Computed values

At the transition-state theory on HSE06-D3(BJ)//r2SCAN+rVV10 level, the reaction O-H* + Ru(EtCp)2 → O-Ru(EtCp)* + EtCpH (Ru(EtCp)2 = bis(ethylcyclopentadienyl)ruthenium) at a full inhibitor layer of (dimethylamino)dimethyl(3,3,3-trifluoropropyl)silane (bound by SiMe2(C2H4CF3)(NMe2) + H* → SiC5H10F3* + C2H7N; 2.1 per nm²), less one molecule per cell, on amorphous SiO2 with 4.1 OH/nm² (1.45 nm² periodic slab, gas held at 10 Pa) (remark: not checked against measurements; one patch of a glass that a learned potential made; the slab has a lower form; with estimated vibrations) shows an Arrhenius activation energy for product desorption into the gas phase at 250 °C of 1.12 eV and a log10 of the rate coefficient for desorption of the gaseous product in s⁻¹ at 250 °C of 9.7.
According to transition-state theory on rev-vdW-DF2//r2SCAN+rVV10, the reaction C2H6ClOSi* + H* → C2H7ClOSi at a full inhibitor layer of dichlorodimethylsilane (bound by SiMe2Cl2 + H* → SiC2H6Cl* + HCl; 3.3 per nm²) on amorphous HfO2 with 6.7 OH per nm² (1.19 nm² cell) (remark: r2SCAN+rVV10 missed its lab check on layers' densities and losses; one patch of a glass that a learned potential made) has an Arrhenius activation energy for product desorption into the gas phase at 250 °C of 0.70 eV and a log10 of the rate coefficient for desorption of the gaseous product in s⁻¹ at 250 °C of 11.6.
According to transition-state theory on r2SCAN+rVV10, the reaction CH3O3S* + H2O → MeSO3H + OH* at a full inhibitor layer of methanesulfonic acid (bound by MeSO3H → CH3SO3* + ½ H2; 5.7 per nm²) on bare Ru(0001) slab (1.57 nm² periodic slab, gas held at 10 Pa) (remark: this method missed its lab check on layers' densities and losses; the reference surface relaxed to a lower form) has an Arrhenius activation energy for product desorption into the gas phase at 250 °C of 1.09 eV, a log₁₀ of the Arrhenius prefactor for desorption of the gaseous reaction product, in s⁻¹, at 250 °C of 16.7 and a log10 of the rate coefficient for desorption of the gaseous product in s⁻¹ at 250 °C of 6.1.